Task: estimate the rev-vdW-DF2 result for a neutral Ni-on-Cu antisite in Ni3CuAl4 [Pmmm, No. 47] (simulation box of 32 atoms).
Answer: mean density of states in a window of roughly ±0.4 eV centred on E_F 0.353 states/eV per atom

Q: What does HISS give for a neutral In vacancy (site 1 of 4) in IrIn5 [Pmma, No. 51] (simulation box of 24 atoms)?
A: The mean density of states in a window of roughly ±0.4 eV centred on E_F is 0.367 states/eV per atom.

Task: estimate the WC result for orthorhombic PtSi.
Answer: mean density of states in a window of roughly ±0.4 eV centred on E_F 0.255 states/eV per atom

Q: What does HSE06 give for a Ba2Pt6GeAs(11-20) slab [R-3m, No. 166] (6.7 Å thick film)?
A: The mean density of states in a window of roughly ±0.2 eV centred on E_F is 0.375 states/eV per atom.

Q: What does HISS give for a Mo substitutional on Hf in hexagonal HfB2 (on 1 of 8 sublattice sites)?
A: The mean density of states in a window of roughly ±0.4 eV centred on E_F is 0.118 states/eV per atom.

Q: What does HSE06 give for a Pd substitutional on Rh in AgRhF4 [Cmmm, No. 65] (12.5% Pd-doped) (remark: doubtful)?
A: The theoretical widest gap in the density of states around E_F is 1.148 eV.

Task: estimate the MS0 result for a Ti3Ge2(100) slab [P4/mbm, No. 127] (13.5 Å thick film).
Answer: theoretical band gap E_g 0.00 eV

Task: estimate the HSE06 result for PbSiC2 [Amm2, No. 38].
Answer: mean density of states in a window of roughly ±0.4 eV centred on E_F 0.183 states/eV per atom

Q: What does r2SCAN give for CrIrAl2 [Fm-3m]?
A: The Debye temperature (elastic) is 361.5 K.

Q: What does PBEsol give for a Mg4MnPd5(110) slab [P4/mmm, No. 123] (4.3 Å thick film) (remark: not the ground state)?
A: The total magnetic moment per atom is 0.47 μB per atom.

Task: estimate the r2SCAN result for Ba2GeAs2 [P21/c, No. 14].
Answer: heat of formation -1.10 eV/atom

Q: What does optB88-vdW give for a sheet of Nb2CSTe [P3m1] (1 layer)?
A: The theoretical band gap E_g is 0.00 eV.

Task: estimate the r2SCAN result for In2SiO [Fdd2, No. 43].
Answer: average volume per atom 21.3 Å^3/atom

Task: estimate the PBEsol result for HfNb2Mo [P4/mmm, No. 123].
Answer: compression modulus 170 GPa

Task: estimate the optB86b-vdW result for Sc3In2Al3N8 [R3m, No. 160] (remark: doubtful: it includes the strain energy of another functional's geometry).
Answer: heat of formation -1.21 eV/atom

Task: estimate the r2SCAN+D4 result for the (11-20) surface of UBi2O6 [P-3m1] (3.9 Å film).
Answer: E_vac − E_VBM 6.35 eV